Calculated properties

trititanium pentaoxide(110) (space group Cmcm)
functional: r2SCAN
surface formation energy: 0.87 J/m^2

NdAu₂Al₂(100) (space group P4/nmm)
functional: r2SCAN
surface formation energy: 1.35 J/m^2

Th5RuSb3 (space group P63/mcm), (11-20) surface
functional: r2SCAN+rVV10
surface formation energy: 1.20 J/m^2

Ti₂Rh₃Cu(10-10) (space group P-3m1)
functional: r2SCAN
surface formation energy: 2.40 J/m^2

V₇Mo(11-20) (space group R-3m)
functional: r2SCAN
surface formation energy: 2.55 J/m^2

UTiC₂(10-14) (space group R-3m)
functional: r2SCAN
surface formation energy: 1.50 J/m^2

Sc5S2 (space group C2/c), (201) surface
functional: r2SCAN+rVV10
surface formation energy: 1.35 J/m^2

Tl₂ThTe₃(10-2) (space group P2₁/m)
functional: r2SCAN+rVV10
surface formation energy: 0.26 J/m^2

double perovskite Ba₂MnMoO₆(111)
functional: r2SCAN+U
surface formation energy: 1.02 J/m^2

Cu₅FeO₈(310) (space group F-43m)
functional: r2SCAN+U+rVV10
remark: may be polar
surface formation energy: 1.31 J/m^2

Ca₄As₂S(112) (space group I-42d)
functional: r2SCAN
remark: may be polar
surface formation energy: 0.75 J/m^2

Hf₃Pd₄As₄(101) (space group Immm)
functional: r2SCAN
surface formation energy: 0.75 J/m^2